Formula & Symmetry & Theory & Result \\
\hline
MgPd$_2$ & I4/mmm & DFT (r2SCAN) & resistivity–mean free path product along the worst axis 10.4 ×10⁻¹⁶ Ω m² \\
FeNi & C2/m & DFT (r2SCAN) & interband ε$_2$ at 0.5 eV 35; interband ε$_2$ at 0.75 eV 29; interband ε$_2$ at 1 eV 23; interband ε$_2$ at 1.25 eV 21; interband ε$_2$ at 1.5 eV 26; interband ε$_2$ at 2 eV 24 \\
SrCa4Pd & Immm & DFT (r2SCAN) & ΔE$_f$ -0.2 eV/atom \\
Eu$_2$W$_3$O$_{12}$ & C2/c & DFT (r2SCAN) & net spin moment 0.7 μB/atom \\